Computed values

[PBEsol] (001) S2 Zr1 surface [P2₁/c, monoclinic], 12.4 Å film: specific surface energy = 0.9 J/m^2
[PET-MAD-S 1.6+D3(BJ) (machine-learned potential)] (0001) corundum-type Ga₂O₃ surface, 9.0 Å film: specific surface energy = 1.5 J/m^2
[MACE-MPA-0 (machine-learned potential)] (110) γ-CuBr surface, 8.1 Å film: specific surface energy = 0.0 J/m^2
[rigid-ion Morse (force field)] (110) rock salt SrO surface, 5.4 Å film: specific surface energy = 1.1 J/m^2
[r2SCAN] SnGeTe2 [R3m], (11-20) surface, 8.6 Å film (remark: doubtful: it includes the strain energy of another functional's geometry): specific surface energy = 0.2 J/m^2
[PBEsol] Ta2NbGe4Si2 [C222], (001) surface, 6.7 Å film: specific surface energy = 2.1 J/m^2
[PBEsol] (010) Ge1 Ni2 Si1 surface [Pmc2₁, orthorhombic], 17.2 Å film (remark: doubtful: it includes the strain energy of another functional's geometry): specific surface energy = 2.2 J/m^2
[PBE] (11-20) C2 Nb1 Si1 surface [P6₃mc, hexagonal], 4.8 Å film (remark: doubtful: it includes the strain energy of another functional's geometry): specific surface energy = 1.6 J/m^2
[r2SCAN] (100) Ag1 O1 P1 Th1 surface [P4/nmm, tetragonal], 7.9 Å film: specific surface energy = 1.5 J/m^2
[PBEsol] (100) Ba1 Ga2 Li2 surface [I4/mmm, tetragonal], 9.9 Å film: specific surface energy = 0.6 J/m^2
[PBE] (111) Au3 Cd1 surface [Pm-3m, cubic], 9.7 Å film: specific surface energy = 0.6 J/m^2
[MACE-MPA-0 (machine-learned potential)] (110) Ge1 O4 Si1 surface [I4₁md, tetragonal], 6.5 Å film: specific surface energy = 0.9 J/m^2
[PET-OMAD-S (machine-learned potential)] (11-20) Hf1 N2 Ta1 surface [P-6m2, hexagonal], 7.5 Å film: specific surface energy = 2.5 J/m^2
[PBEsol] (100) As1 Nb1 surface [I4₁md, tetragonal], 6.9 Å film: specific surface energy = 2.5 J/m^2
[r2SCAN] (010) Hf1 O8 Zr3 surface [Immm, orthorhombic], 3.5 Å film: specific surface energy = 2.2 J/m^2
[EAM (force field)] (0001) Co3 Ta1 surface [R-3m, rhombohedral], 16.4 Å film: specific surface energy = 2.0 J/m^2
[PET-MAD-S 1.6 (machine-learned potential)] (10-10) B2 Ta1 Zr1 surface [R-3m, rhombohedral], 4.8 Å film: specific surface energy = 2.7 J/m^2
[PET-OMAD-S+D3(BJ) (machine-learned potential)] (10-11) corundum-type In₂O₃ surface [R-3c, rhombohedral], 6.9 Å film: specific surface energy = 1.3 J/m^2
[r2SCAN] (0001) hcp Mn surface [P6₃/mmc, hexagonal], 12.0 Å film (remark: doubtful: it includes the strain energy of another functional's geometry): specific surface energy = 2.7 J/m^2
[PBE] (11-20) Al1 As1 Ga3 P3 surface [R3m, rhombohedral], 7.8 Å film (remark: doubtful: it includes the strain energy of another functional's geometry): specific surface energy = 0.7 J/m^2
[SevenNet-l3i5 (machine-learned potential)] (10-10) wurtzite AlAs surface [P6₃mc, hexagonal], 10.5 Å film: specific surface energy = 0.6 J/m^2
[MEAM (force field)] L12 TiPt3 [Pm-3m], (111) surface, 11.3 Å film: specific surface energy = 2.2 J/m^2
[LDA] TiW2 [C2/m], (001) surface, 9.0 Å film (remark: doubtful: it includes the strain energy of another functional's geometry): specific surface energy = 3.1 J/m^2
[rVV10] Ta2VCN2 [Amm2], (010) surface, 17.8 Å film (remark: doubtful: it includes the strain energy of another functional's geometry): specific surface energy = 3.6 J/m^2
[MACE-MPA-0 (machine-learned potential)] (001) rutile-type CrO₂ surface, 7.3 Å film: specific surface energy = 1.4 J/m^2
[MACE-MPA-0 (machine-learned potential)] (100) Fe2 Ge2 La1 surface [I4/mmm, tetragonal], 10.2 Å film: specific surface energy = 1.3 J/m^2
[PET-OMAD-S (machine-learned potential)] (100) Ag1 K1 Te1 surface [P4/nmm, tetragonal], 14.2 Å film: specific surface energy = 0.3 J/m^2
[PET-OMAD-S (machine-learned potential)] (11-20) β-Zr₂N₂S surface, 3.6 Å film: specific surface energy = 1.5 J/m^2
[PBEsol] (10-10) C3 Nb1 Ta2 surface [P-3m1, trigonal], 8.2 Å film: specific surface energy = 3.6 J/m^2
[PW91] (110) chalcopyrite ZnSiP₂ surface, 9.6 Å film (remark: doubtful: it includes the strain energy of another functional's geometry): specific surface energy = 0.8 J/m^2
[r2SCAN] (11-20) 6R-CaSi₂ surface, 7.7 Å film (remark: doubtful: it includes the strain energy of another functional's geometry): specific surface energy = 1.0 J/m^2
[PET-MAD-S 1.6 (machine-learned potential)] HfTa2C3 [Immm], (001) surface, 19.2 Å film: specific surface energy = 3.9 J/m^2